{"formula": "ordered LiGaSe1.5S0.5", "sg": "C2, monoclinic", "xc": "r²SCAN", "formation energy [eV per atom]": -1.1}
{"formula": "ordered Ba0.5Sr0.5Cd2N2", "sg": "C2/m, monoclinic", "xc": "PET-OMAD-S (machine-learned potential)", "volume [Å³ per atom]": 17}
{"formula": "aluminum diboride (AlB2)", "sg": "P6/mmm, hexagonal", "case": "+1% uniaxial deformation along [0001]", "xc": "r²SCAN", "lattice constant a [Å]": 2.994, "lattice constant c [Å]": 3.294, "density [g/cm³]": 3.156, "mean distance to the nearest neighbour [Å]": 1.948, "shortest distance from B to its first shell of neighbours [Å]": 1.729, "longest distance from B to its first shell of neighbours [Å]": 1.729, "experimental value": "unstrained AlB2 (C32, P6/mmm): a = 3.01, c = 3.25 Å; unstrained AlB2 (hexagonal, P6/mmm): density = 3.19 g/cm³ (X-ray)"}
{"formula": "CdSc2Se4", "sg": "P-42m, tetragonal", "xc": "GGA-PBEsol", "lowest optical phonon at the zone centre (negative if imaginary) [cm⁻¹]": 46.50, "mean electronic relative permittivity": 6.496, "long-wavelength refractive index (mean over directions)": 2.549, "birefringence (extraordinary less ordinary index)": -0.038}
{"formula": "Y2Ni4Ge2SbAs", "sg": "Amm2", "xc": "GGA-PBEsol", "density of states within about 0.4 eV of the Fermi level [states/eV per atom]": 0.505, "shear modulus (Hill average) [GPa]": 43.36, "Young's modulus (Hill average) [GPa]": 116.5, "highest zone-centre vibration of the computed cell [cm⁻¹]": 279.6, "energy of mixing from YNi2GeAs and YNi2GeSb in the I4mm structure [meV/atom]": -0.251, "Poisson's ratio (Hill average)": 0.344}
{"formula": "Y4CS3", "sg": "I4/mmm, tetragonal", "xc": "HSE", "remark": "without LO-TO splitting", "highest zone-center phonon frequency [cm⁻¹]": 461}
{"formula": "LiBiOSe", "sg": "P4/nmm", "case": "-2.25% biaxial strain in the (001) plane", "xc": "r²SCAN+D3(BJ)", "calculated smallest direct gap [eV]": 2.117}
{"formula": "MnCo5Ni2", "sg": "I4/mmm, tetragonal", "xc": "MS-B86bl", "net magnetic moment [μB per atom]": 1.7}